PdZn₅ (010) surface (space group Amm2), 7.0 Å film by DFT-PBEsol => mean density of states in a window of roughly ±0.2 eV centred on E_F 0.323 states/eV per atom
WMo₂Cr (space group P4mm), Re_W, 1 in 8 by r2SCAN+SOC => substitution energy 0.0 eV